Be₂PtNi (Fm3̄m, #225), (111) face, non-spin-polarized | r2SCAN | surface energy: 2.37 J/m2
NiCo₇ (P6̄m2, #187) | r2SCAN | energy of formation: 0.01 eV/atom
Cu₂SrGeS₄ (I4̄2m, #121) | HSE06+D3 | calculated least direct gap: 1.75 eV | calculated band gap with spin-orbit coupling: 1.75 eV | density: 4.44 g/cm³ | energy above competing phases: 26 meV/atom; vs measured: Cu2SrGeS4 (trigonal): band gap = 2.8 eV, density = 4 g/cm³ (experimental density)
Ti₂HfN₃ (Pnma, #62) | r2SCAN | net moment: 0.00 μB/atom